DFT results

1. trigonal TlTbMgBr₆ in P-31c, trigonal: r2SCAN+rVV10 shifted to the HSE06 gap (remark: 4f levels left out) absorption threshold for vertical transitions at α = 1 μm⁻¹ 4.82 eV, calculated blueshift of the absorption onset from the bandgap 0.35 eV, absorption threshold for vertical transitions at α = 10 μm⁻¹ 4.97 eV, direct-transition absorption coefficient α(589 nm) 0.00 per μm, ideal solar cell efficiency for a 0.5 μm thick absorber with direct absorption only 0.0 %
2. MgFeTiO4 in P41: r2SCAN+U shifted to the HSE06 gap absorption threshold for vertical transitions at α = 1 μm⁻¹ 2.98 eV, calculated blueshift of the absorption onset from the bandgap 0.34 eV, absorption threshold for vertical transitions at α = 10 μm⁻¹ 4.13 eV, direct-transition absorption coefficient α(589 nm) 0.00 per μm, ideal solar cell efficiency for a 0.5 μm thick absorber with direct absorption only 4.4 %
3. rhombohedral KLi₃B₄O₈ in R-3, rhombohedral: r2SCAN shifted to the HSE06 gap absorption threshold for vertical transitions at α = 1 μm⁻¹ 7.52 eV, calculated blueshift of the absorption onset from the bandgap 0.40 eV, absorption threshold for vertical transitions at α = 10 μm⁻¹ 8.50 eV, direct-transition absorption coefficient α(589 nm) 0.00 per μm, ideal solar cell efficiency for a 0.5 μm thick absorber with direct absorption only 0.0 %
4. tetragonal CaAu₂F₁₂ in P-4m2, tetragonal: r2SCAN+rVV10 shifted to the HSE06 gap absorption threshold for vertical transitions at α = 1 μm⁻¹ 3.98 eV, calculated blueshift of the absorption onset from the bandgap 0.18 eV, absorption threshold for vertical transitions at α = 10 μm⁻¹ 4.24 eV, direct-transition absorption coefficient α(589 nm) 0.00 per μm, ideal solar cell efficiency for a 0.5 μm thick absorber with direct absorption only 0.1 %
5. monoclinic C₁₅H₁₂O₄ in P2₁, monoclinic: r2SCAN+rVV10 shifted to the HSE06 gap absorption threshold for vertical transitions at α = 1 μm⁻¹ 2.78 eV, calculated blueshift of the absorption onset from the bandgap 0.00 eV, absorption threshold for vertical transitions at α = 10 μm⁻¹ 2.89 eV, direct-transition absorption coefficient α(589 nm) 0.00 per μm, ideal solar cell efficiency for a 0.5 μm thick absorber with direct absorption only 7.4 %
6. monoclinic InRhF₆ in C2/m, monoclinic: r2SCAN+rVV10 shifted to the HSE06 gap absorption threshold for vertical transitions at α = 1 μm⁻¹ 4.18 eV, calculated blueshift of the absorption onset from the bandgap 0.17 eV, absorption threshold for vertical transitions at α = 10 μm⁻¹ 4.59 eV, direct-transition absorption coefficient α(589 nm) 0.00 per μm, ideal solar cell efficiency for a 0.5 μm thick absorber with direct absorption only 0.0 %
7. Mg2Al2S5 in P-3m1: r2SCAN+rVV10 shifted to the HSE06 gap absorption threshold for vertical transitions at α = 1 μm⁻¹ 3.92 eV, calculated blueshift of the absorption onset from the bandgap 0.98 eV, absorption threshold for vertical transitions at α = 10 μm⁻¹ 4.99 eV, direct-transition absorption coefficient α(589 nm) 0.00 per μm, ideal solar cell efficiency for a 0.5 μm thick absorber with direct absorption only 0.7 %
8. triclinic C₁₄H₁₄CuN₈O₁₂ in P-1, triclinic: r2SCAN+rVV10 shifted to the HSE06 gap absorption threshold for vertical transitions at α = 1 μm⁻¹ 3.84 eV, calculated blueshift of the absorption onset from the bandgap 0.47 eV, absorption threshold for vertical transitions at α = 10 μm⁻¹ 4.28 eV, direct-transition absorption coefficient α(589 nm) 0.00 per μm, ideal solar cell efficiency for a 0.5 μm thick absorber with direct absorption only 0.3 %
9. four-layer Aurivillius SrBi₄Ti₄O₁₅ in Cmc2₁, orthorhombic: r2SCAN shifted to the HSE06 gap with spin–orbit coupling absorption threshold for vertical transitions at α = 1 μm⁻¹ 4.15 eV, calculated blueshift of the absorption onset from the bandgap 0.24 eV, absorption threshold for vertical transitions at α = 10 μm⁻¹ 4.41 eV, direct-transition absorption coefficient α(589 nm) 0.00 per μm, ideal solar cell efficiency for a 0.5 μm thick absorber with direct absorption only 0.0 %
10. TlPaWO6 in Imma: r2SCAN shifted to the HSE06 gap absorption threshold for vertical transitions at α = 1 μm⁻¹ 4.10 eV, calculated blueshift of the absorption onset from the bandgap 0.67 eV, absorption threshold for vertical transitions at α = 10 μm⁻¹ 4.23 eV, direct-transition absorption coefficient α(589 nm) 0.00 per μm, ideal solar cell efficiency for a 0.5 μm thick absorber with direct absorption only 0.3 %
11. triclinic C₉H₁₄CdKN₃O₁₀ in P-1, triclinic: r2SCAN+rVV10 shifted to the HSE06 gap absorption threshold for vertical transitions at α = 1 μm⁻¹ 6.41 eV, calculated blueshift of the absorption onset from the bandgap 0.12 eV, absorption threshold for vertical transitions at α = 10 μm⁻¹ 6.59 eV, direct-transition absorption coefficient α(589 nm) 0.00 per μm, ideal solar cell efficiency for a 0.5 μm thick absorber with direct absorption only 0.0 %
12. nitratine (NaNO₃) in R-3c, rhombohedral: r2SCAN shifted to the HSE06 gap absorption threshold for vertical transitions at α = 1 μm⁻¹ 5.71 eV, calculated blueshift of the absorption onset from the bandgap 0.56 eV, absorption threshold for vertical transitions at α = 10 μm⁻¹ 6.36 eV, direct-transition absorption coefficient α(589 nm) 0.00 per μm, ideal solar cell efficiency for a 0.5 μm thick absorber with direct absorption only 0.0 %